DFT results

CHOH on (211)-oriented iridium with a preadsorbed MeCp density of 1.6 × 10¹⁴ cm⁻², surface cell area 1.82 nm²
functional: RPBE//rev-vdW-DF2
remark: the same calculation in rev-vdW-DF2 missed its lab check on clean surfaces; the clean surface's cell may differ in width
ΔE_ads relative to the clean surface (positive = weaker adsorption): 0.04 eV

amorphous InGaZnO_x (In/Ga/Zn molar ratio 1/1/4), O atom (bonded to 1 In, 1 Ga and 2 Zn; 3.21 Å from the defect) at interstitial H (charge -1; as a hydroxyl; nearest metals Zn at 2.5 Å, Zn at 2.5 Å, In at 2.7 Å, Zn at 2.7 Å and Zn at 2.8 Å)
functional: HSE06 on r²SCAN geometries
remark: such values missed their lab check; a learned potential made the glass; metals trap two of the electrons, and in HSE06 such forms are almost never as stable as charge +1; includes a lasting rearrangement of the glass; the sign means little, as η is near 1
¹⁷O quadrupole coupling C_Q (eQV_zz/h): 2.35 MHz

low-density a-InGaZnO₄ model with ρ = 5.24 g·cm⁻³, O atom (bonded to 1 In and 2 Ga; 2.81 Å from the defect) at an O vacancy with one H 2.8 Å away (charge -1; as H on metal; the missing O was bonded to 2 Ga and 2 Zn; the metals nearest to the vacant site are Ga at 1.5 Å, Ga at 1.6 Å, Zn at 2.5 Å, Zn at 2.8 Å and Ga at 3.6 Å)
functional: HSE06 on r²SCAN geometries
remark: such values missed their lab check; a learned potential made the glass; metals trap two of the electrons, and in HSE06 such forms are almost never as stable as charge +1
¹⁷O quadrupole coupling C_Q (eQV_zz/h): 4.63 MHz

the reaction CHCHCCH(O)CH2CH2CCH* + O* → CHCHCCH(O)CH2CH2CC* + OH* on Rh(100)
functional: optB88-vdW//rev-vdW-DF2
remark: the same calculation in rev-vdW-DF2 missed its lab check
reaction barrier referenced to the separately adsorbed reactants: 1.25 eV

amorphous InGaO_x (In/Ga = 1/2), O atom (bonded to 3 Ga; 3.85 Å from the defect) at interstitial H (charge -1; as H on metal; nearest metals Ga at 1.7 Å, In at 2.1 Å, Ga at 2.5 Å, Ga at 3.1 Å and Ga at 3.4 Å)
functional: HSE06 on r²SCAN geometries
remark: such values missed their lab check; a learned potential made the glass; usually not the lowest form at this charge
¹⁷O quadrupole coupling C_Q (eQV_zz/h): 6.15 MHz

reaction O2* → 2 O* on Si-terminated Mo3Si(110) precovered with 17.0 O per nm², surface cell area 1.35 nm²
functional: rev-vdW-DF2
remark: this method missed its lab check on clean surfaces' barriers; the layer has a lower arrangement that the search missed; the surface itself rearranges; counts from the reactant's rearranged layer; the search may have missed a lower arrangement of the layer; may include a further rebuilding of the surface; the clean surface's value is doubtful
change in apparent activation energy relative to the clean surface, both measured from the gas phase: -0.03 eV

W (space group Im-3m), randomly placed Zr atoms on W sites, 3.0 per 100 lattice sites
functional: r²SCAN on PBEsol geometries
DOS at EF: 0.39 states/(eV atom)

ligand redistribution Mo(C₂H₅)Cl₃(g) + Zn(C₂H₅)₂(g) → Mo(C₂H₅)₂Cl₂(g) + Zn(C₂H₅)Cl(g)
functional: ωB97M-V//ωB97X-D3(BJ)
Eckart tunneling correction factor for the highest transition state at 100 °C: 1
Eckart tunneling correction factor for the highest transition state at 200 °C: 1
Eckart tunneling correction factor for the highest transition state at 300 °C: 1
Eckart tunneling correction factor for the highest transition state at 400 °C: 1